Calculated properties

- Zr2PdAu3 (space group P4mm): AM05 N(E) within ~0.4 eV of E_F 0.432 states/eV per atom